Computed values

NaLuSe2(11-20) (R-3m, #166), 6.0 Å film | PET-OMAD-S (machine-learned potential) | surface energy: 0.77 J m-2